{"compound": "SiCl2N(CH3)2* → N(CH3)2* + SiCl2* on Si-terminated RhSi(011) (MnP type, lattice parameters b < a < c)", "method": "rev-vdW-DF2", "N–Si distance in the transition state, breaking bond [Å]": 2.57, "abs(ν_imag) at the TS, rigid slab [1/cm]": 176, "net adsorbate charge at the transition state from Bader analysis [e]": -0.31, "ΔZPE‡ (forward) [eV]": -0.05}
{"compound": "the reaction SiBrN(CH3)2* → N(CH3)2* + SiBr* on Si-terminated NbSi2(10-12)", "method": "rev-vdW-DF2", "N–Si distance in the transition state, breaking bond [Å]": 2.71, "abs(ν_imag) at the TS, rigid slab [1/cm]": 129, "net adsorbate charge at the transition state from Bader analysis [e]": -0.90, "ΔZPE‡ (forward) [eV]": -0.04}
{"compound": "the reaction SiH3N(CH3)2* → N(CH3)2* + SiH3* on Si/Ti-terminated C54-TiSi2(131) (axes a < b < c)", "method": "rev-vdW-DF2", "N–Si distance in the transition state, breaking bond [Å]": 2.18, "abs(ν_imag) at the TS, rigid slab [1/cm]": 94, "net adsorbate charge at the transition state from Bader analysis [e]": -0.57, "ΔZPE‡ (forward) [eV]": -0.01}
{"compound": "formation of iPr-amd* and SiI2* from SiI2N(C(CH3)(NCH(CH3)2))(CH(CH3)2)* on the CoSi2(111) surface terminated by Si atoms", "system": "iPr-amd: N,N'-diisopropylacetamidinate", "method": "rev-vdW-DF2", "N–Si distance in the transition state, breaking bond [Å]": 2.38, "abs(ν_imag) at the TS, rigid slab [1/cm]": 101, "net adsorbate charge at the transition state from Bader analysis [e]": -0.47, "ΔZPE‡ (forward) [eV]": -0.04}
{"compound": "reaction SiFN(CH3)2* → N(CH3)2* + SiF* on Ru/Si-terminated CsCl-type RuSi(110)", "method": "rev-vdW-DF2", "N–Si distance in the transition state, breaking bond [Å]": 3.12, "abs(ν_imag) at the TS, rigid slab [1/cm]": 16, "net adsorbate charge at the transition state from Bader analysis [e]": -0.25, "ΔZPE‡ (forward) [eV]": -0.05}
{"compound": "elementary step *SiCl2N(C(CH3)(NCH(CH3)2))(CH(CH3)2) → *iPr-amd + *SiCl2 on CoSi(100) (Co/Si-terminated)", "system": "iPr-amd: N,N'-diisopropylacetamidinate", "method": "rev-vdW-DF2", "N–Si distance in the transition state, breaking bond [Å]": 2.70, "abs(ν_imag) at the TS, rigid slab [1/cm]": 74, "net adsorbate charge at the transition state from Bader analysis [e]": -0.50, "ΔZPE‡ (forward) [eV]": -0.03}
{"compound": "conversion of SiN* to N* + Si* on a δ-Ni2Si(100) slab terminated by its Ni layer (bulk axes b < a < c)", "method": "rev-vdW-DF2", "N–Si distance in the transition state, breaking bond [Å]": 2.44, "abs(ν_imag) at the TS, rigid slab [1/cm]": 123, "net adsorbate charge at the transition state from Bader analysis [e]": -0.96, "ΔZPE‡ (forward) [eV]": -0.03}
{"compound": "dissociation of adsorbed SiH3N(CH3)2 into adsorbed N(CH3)2 and SiH3 on the Si-terminated Mo3Si(110) surface", "method": "rev-vdW-DF2", "remark": "the barrier may be too low, as DFT didn't follow the whole path", "N–Si distance in the transition state, breaking bond [Å]": 3.22, "abs(ν_imag) at the TS, rigid slab [1/cm]": 44, "net adsorbate charge at the transition state from Bader analysis [e]": -0.89, "ΔZPE‡ (forward) [eV]": -0.09}
{"compound": "reaction SiH3N(CH3)2* → N(CH3)2* + SiH3* on Si-terminated tetragonal MoSi2(112) precovered with 12.1 O per nm²", "system": "surface cell area 1.24 nm²", "method": "rev-vdW-DF2", "remark": "the layer has a lower arrangement that the search missed; the surface itself rearranges; may include a further rebuilding of the surface", "N–Si distance in the transition state, breaking bond [Å]": 2.29, "abs(ν_imag) at the TS, rigid slab [1/cm]": 122, "net adsorbate charge at the transition state from Bader analysis [e]": -0.32, "ΔZPE‡ (forward) [eV]": -0.06}
{"compound": "elementary step SiHN(CH3)2* + * → N(CH3)2* + SiH* on W(110)", "method": "rev-vdW-DF2", "N–Si distance in the transition state, breaking bond [Å]": 2.83, "abs(ν_imag) at the TS, rigid slab [1/cm]": 53, "net adsorbate charge at the transition state from Bader analysis [e]": -0.59, "ΔZPE‡ (forward) [eV]": -0.05}
{"compound": "the reaction SiHN(C(CH3)(NCH3))(CH3)* → Me-amd* + SiH* on Sc/Si-terminated ScSi(010) (axes c < a < b)", "system": "Me-amd: N,N'-dimethylacetamidinate", "method": "rev-vdW-DF2", "remark": "the program warned about an electronic state", "N–Si distance in the transition state, breaking bond [Å]": 2.27, "abs(ν_imag) at the TS, rigid slab [1/cm]": 115, "net adsorbate charge at the transition state from Bader analysis [e]": -1.15, "ΔZPE‡ (forward) [eV]": -0.03}
{"compound": "SiIN(CH3)2* → N(CH3)2* + SiI* on the Si-terminated ZrSi2(021) surface (c < a < b)", "method": "rev-vdW-DF2", "N–Si distance in the transition state, breaking bond [Å]": 2.60, "abs(ν_imag) at the TS, rigid slab [1/cm]": 185, "net adsorbate charge at the transition state from Bader analysis [e]": -0.76, "ΔZPE‡ (forward) [eV]": -0.02}